DFT (r2SCAN) gives LuNbO₆Sn₂ (I4/m, No. 87) a calculated bandgap energy of 1.57 eV.
hybrid DFT (HSE06) predicts that Mg2Be2ZrN4 (R-3m) has a calculated bandgap energy of 2.27 eV.